First-principles data

Crystal & Space group & System & experimental value & Functional & Remark & Result \\
\hline
body-centered cubic V (1 1 0) & - & 12.6 Å thick & V (bcc, Im-3m): mean surface energy 2.5 J/m² & DFT (r2SCAN) & - & E_surf 2.66 J/m2 \\
O5 Ta2 (0 1 0) & No. 59 & 13.0 Å thick & - & DFT (PBEsol) & - & ionization potential 5.63 eV \\
CdZnTe2 & P3m1 & In substituting for Cd (site 1 of 2), 1 in 8 & - & hybrid DFT (HSE06) & - & calculated max. energy gap near EF 1.269 eV; calculated occupied-unoccupied gap 0.000 eV \\
Mo1 S1 Se1 & No. 12 & 2D sheet, 1-layer slab & - & PBE+D3(BJ) & - & mean NN distance 2.442 Å; geometric thickness (center to center of the outermost atoms) 3.449 Å; a 3.215 Å; b lattice parameter 5.556 Å \\
Pb1 Se1 & No. 63 & 2D sheet, 2-layer stack & bulk Pb1 Se1 (Fm-3m): band gap 0.28 eV (direct) & DFT (LDA) & - & calculated energy gap 0.96 eV \\
Zn4SSeTe2 & Cm & (010) surface, 10.4 Å film & - & DFT (r2SCAN) & - & calculated minimum direct band gap 2.229 eV \\
Cd1 S1 Se1 Sn1 & No. 160 & - & - & HSE06@PBE & doubtful: the step to a band edge, which was taken from another method's bands, may not hold here & calculated energy gap 0.57 eV \\
N2 Nb1 Ta1 (1 0 0) & No. 44 & 8.8 Å thick & - & rev-vdW-DF2 & - & vacuum work function 4.50 eV \\
Ga2Al2SiO8 & C2/m & (001) surface, 7.5 Å film & - & DFT (PBE) & - & E_surf 1.33 J/m2 \\
NbSnS3Se & P3m1 & W substituting for Nb, 1 in 4 & - & PBE+D3(BJ) & - & mean density of states in a window of roughly ±0.4 eV centred on EF 0.318 states/eV per atom \\
Al1 Ga1 N1 P1 (11-20) & No. 156 & 3.5 Å thick & - & DFT (PBEsol) & - & calculated minimum direct band gap 2.433 eV \\
PaCl5 & C2/c & Hf substituting for Pa, 25% Hf & - & r2SCAN+D3(BJ)-ATM & - & net μ_spin per cell 1 μB; largest local magnetic moment (spin contribution) 0.403 μB \\